Computed values

## CuCo2VZr2 (space group P1, triclinic)
r2SCAN+rVV10 results
DOS near E_F (about ±0.4 eV): 0.998 states/eV per atom
ΔE relative to the C2/m configuration: -5.044 meV atom⁻¹

## BaZnBiSb (space group I4/mmm)
r²SCAN results
volume: 31 Å^3/atom